Calculated properties

1. clean (100) surface of silicon with p(2×2) ordering of buckled dimers, surface Si atom (bonded to 3 Si, and to Hf of the adsorbate; 0.2 Å below the adsorbate-free surface's top heavy atom; one of 2 alike) beside reacted HfCl4 (split into Cl2Hf (on Si) and 2 × Cl (on Si)), coverage 0.85 per nm²: r2SCAN ΔSCF on r2SCAN+rVV10 geometries (remark: its lab check passed, but had no case like this; other products may be lower) Si 2p3/2 XPS peak position on a binding-energy scale zeroed at the adsorbate-free surface's vacuum level and calibrated with one measured line 103.93 eV, Si 2p3/2 binding energy shift relative to the substrate peak -0.32 eV, initial-state contribution to the Si 2p3/2 core-level shift relative to the substrate peak -0.33 eV, Si 2p3/2 XPS shift due to final-state effects, measured from the substrate's own peak 0.01 eV
2. the gas-phase reaction CH3CH2OH + Si(NH2)(OSiH3)3 → NH3 + Si(OSiH3)3(OCH2CH3), second reactant: a molecular model of an amino group on oxide; surface modeled: silicon oxynitride: ωB97M-V//ωB97X-D3(BJ) (remark: not checked against measurements) ΔH_r(T = 298 K) -50.2 kJ/mol, ΔG of reaction at 100 °C and 1 bar -37.0 kJ/mol, ΔG of reaction at 200 °C and 1 bar -32.5 kJ/mol, ΔG of reaction at 300 °C and 1 bar -27.8 kJ/mol, ΔG of reaction at 400 °C and 1 bar -22.9 kJ/mol